Calculations on a (101̄1)-oriented Y₂CoRu₃ surface [R3̄m, no. 166] (terminated by Y over CoRu₂) with r²SCAN yield a workfunction of 2.25 eV.
With r²SCAN+rVV10 with HSE06 band edges, we obtain for the point defect Vac_Sb in CdGaSbS [R3m, no. 160] (remark: further charges may be stable) a zero-phonon line (ZPL) for electron capture at q = +1 of 0.55 eV, a reorganization energy for electron capture by the q = +1 defect of 0.57 eV, a mean energy of the phonons coupled to electron capture by a center of charge +1 of 11 meV, a lower-bound Huang-Rhys factor for capture of an electron by the defect with charge +1 of 50.4 and a configuration-coordinate crossing-point barrier for electron capture by the +1 charge state of 0.00 eV.
With r²SCAN+U, we obtain for the point defect Vac_Ni⁰ in NiCr₂O₄ [Ima2, no. 46] (Ni-rich) a change in net magnetic moment of 2.1 Bohr magnetons.
Calculations on a (0001)-oriented LaMnSbO₆ surface [P312, no. 149] (terminated by half a plane of La over 3 O) with r²SCAN+U yield a site-projected magnetic moment of the outermost Mn atoms of 2.56 Bohr magnetons.
Calculations on the point defect Y_Ba in Ba₅Pt₂O₉ [P321, no. 150] (site 2d at 1/3 2/3 0.25) with r²SCAN with HSE06 band edges yield a number of unpaired electrons in the +1 charge state of 0.00, a number of unpaired electrons in the 0 charge state of 1 and a number of unpaired electrons in the -1 charge state of 0.00.
With r²SCAN+rVV10, we obtain for a random alloy of Hg0.733Ge0.267Te [F-43m] (remark: The cell didn't keep the structure that is given, since its atoms moved up to 1.0 Å from their sites and it was strained by 5%, so its values are those of a distorted form) a ⟨Hg–Te⟩ bond length of 2.86 Å and a ⟨Ge–Te⟩ bond length of 2.87 Å.
Calculations on the point defect F_O in PbUO₄ [Pbcm, no. 57] (site 8e at 0.3 0.09 0.58, in the growth that favours it most) with r²SCAN with HSE06 band edges yield an energy of formation for net charge +1 with the electron chemical potential at the VBM of -1.51 eV and an energy of formation for net charge 0 with the electron chemical potential at the VBM of 0.12 eV.
Calculations on the (011) surface of Ba2YbCu3O7 [Pmmm] (ending in half a plane of O over O and Cu) with r²SCAN yield a direction-averaged surface stress (tensile positive) of 1.8 N/m.
With r²SCAN+rVV10 with HSE06 band edges, we obtain for the point defect Mg_Ac in Cs₂Ac₂ZrSe₆ [C2/m, no. 12] (in the growth that favours it most) an energy of formation for net charge +3 with the electron chemical potential at the VBM of -0.22 eV, an energy of formation for net charge +2 with the electron chemical potential at the VBM of 0.18 eV, an energy of formation for net charge +1 with the electron chemical potential at the VBM of 0.38 eV, an energy of formation for net charge 0 with the electron chemical potential at the VBM of 0.96 eV and an energy of formation for net charge -1 with the electron chemical potential at the VBM of 2.02 eV.
With r²SCAN+U, we obtain for the point defect Va_O⁰ in Mg₃VO₄ [Cmmm, no. 65] (site 4h at 0.24 0 0.5, O-rich) an E_form of 6.69 eV.
Calculations on the point defect Vac_O in TiNb₃O₆ [R3̄, no. 148] (site 18f at 0.03 0.21 0.67, in the growth that favours it most) with r²SCAN with HSE06 band edges yield an energy of formation for net charge +1 with the electron chemical potential at the VBM of 1.04 eV, an energy of formation for net charge 0 with the electron chemical potential at the VBM of 1.35 eV and an energy of formation for net charge -2 with the electron chemical potential at the VBM of 4.22 eV.
Calculations on Ag₃AlF₆ [C2/m, no. 12] with r²SCAN yield a ΔHf of -2.27 eV per atom.